Computed values

Crystal, Space group, Case, Theory, Remark, Result
InGa2AsSb2, I-4m2, -, PBEsol, -, cell volume per atom 28.4 Å^3/atom
Ni2PtCo, P4/mmm, -, r2SCAN, -, E_form -0.10 eV/atom
ZrNb3N4, I4/mmm, -, PET-MAD-S 1.6 (machine-learned potential), -, E_form -1.32 eV/atom
YScO4, Cm, -, PBEsol, -, cell volume per atom 11.5 Å^3/atom
ordered Ge0.5Si0.5SSe, C2, -, PET-OMat-S (machine-learned potential), -, cell volume per atom 26.7 Å^3/atom
ordered Cs0.5K0.5InO, Cm, -, MACE-MPA-0 (machine-learned potential), -, softest optical mode frequency at q = 0 (negative if unstable) 42.69 1/cm
MgCaTe2, P4/mmm, -, PET-OMat-S (machine-learned potential), -, bulk modulus B 42 GPa
Y6InSnC2, Fm-3m, -, HSE06, -, electronic density of states near the Fermi level (within about 0.2 eV) 0.260 states/eV per atom; Hill-averaged shear modulus G_H 72.03 GPa; VRH-averaged elastic modulus E 168.9 GPa; elastic stiffness coefficient c11 190.9 GPa; elastic stiffness coefficient c12 33.52 GPa; elastic stiffness coefficient c44 67.90 GPa
Pb4CdSTe4, R3m, shear strain of +3.6% between the [11-20] and [1-100] directions, HSE06, "doubtful: the k-points may have missed a band edge, or a crossing of bands", computed E_g 0.98 eV
Hg6S2Se3Te, P3m1, -, PET-OMat-S (machine-learned potential), -, bulk modulus B 41 GPa
SiN2, Pa-3, "ε_[111] = +2%, uniaxial", PBEsol, -, static dielectric constant 11.4
Mg3Cd2HgTe6, P3m1, -, PBEsol, -, E_form -0.56 eV/atom